As measured, undoped YVO4 (I41/amd) has a band gap of 3.8 eV. PBEsol predicts that a carbon substitutional on oxygen in zircon-type YVO4 (site fraction 1/24) has a theoretical widest gap in the density of states around E_F of 1.008 eV and a theoretical HOMO-LUMO gap of 1.008 eV. HSE06 predicts that a neutral B vacancy (site 1 of 2) in Ba2YB2O6Cl (space group P21/m) (48-atom cell) has a theoretical widest gap in the density of states around E_F of 3.150 eV, a theoretical HOMO-LUMO gap of 1.788 eV, a net spin magnetization integrated over the cell of 1 μB and a largest local spin magnetic moment μ_spin of 0.401 μB. HSE06 gives I substituting for S (site 3 of 8) in Cd5Hg3S8 (space group P3m1) (1 in 24) (remark: doubtful) a theoretical widest gap in the density of states around E_F of 0.565 eV. MN12-SX gives a silver substitutional on potassium in K2ZnO2 (space group Ibam) (site fraction 1/12) a theoretical widest gap in the density of states around E_F of 2.887 eV and a theoretical HOMO-LUMO gap of 2.887 eV. In experiments on undoped Zn2SiO4 (willemite, R-3), the band gap is 5.4 eV. HSEsol predicts that Co substituting for Si in Zn2SiO4-V (space group Imma) (1 in 4) (remark: doubtful) has a theoretical widest gap in the density of states around E_F of 1.615 eV. r²SCAN-L predicts that a lutetium substitutional on hafnium in Mg2HfSnO6 (space group R3) (site fraction 1/4) has a theoretical widest gap in the density of states around E_F of 4.033 eV and a theoretical HOMO-LUMO gap of 0.000 eV. HISS gives MgCu2SiS2Se2 (space group C2) a theoretical widest gap in the density of states around E_F of 3.046 eV and a theoretical HOMO-LUMO gap of 3.046 eV. AM05 gives a tellurium substitutional on arsenic (site 6 of 6) in ordered Ga0.5Al1.5BAs3 (space group P3m1) (site fraction 1/18) a theoretical widest gap in the density of states around E_F of 0.479 eV and a theoretical HOMO-LUMO gap of 0.000 eV.